| formula | functional | remark | valence offset (film less substrate) [eV] | conduction offset (film less substrate) [eV] |
|---|---|---|---|---|
| monoclinic AlGa₃N₄(010) [wurtzite (11-20)] on a trigonal CaSb₂O₆(101̄2) substrate | r2SCAN+rVV10 with HSE06 band edges | - | 2.97 | 1.90 |
| zinc-blende AlSb(110) on a tetragonal CdSnAs₂(110) substrate, coincidence cell 4 | HSE06 | this method missed its lab check | 0.23 | 1.59 |